Calculated properties

Calculations on H abstraction from N2H4* forming NH2NH* and H* on Ir(211) functionalized with 1.6 acac per nm² (1.82 nm² cell, acac: acetylacetonate) with r²SCAN+rVV10//rev-vdW-DF2 (remark: the same calculation in rev-vdW-DF2 missed its lab check on clean surfaces' barriers; the layer has a lower arrangement that the search missed; the layer rearranges into a lower form than its reference; the search may have missed a lower arrangement of the layer; any barrier to entering the layer is left out) yield an apparent activation barrier, referenced to the gas-phase reactant of -1.54 eV.